Simulation summary

Calculations on H diffusion in bulk Rh with RPBE (remark: the same calculation in r2SCAN missed its lab check) yield a migration barrier of the interstitial H of 0.37 eV.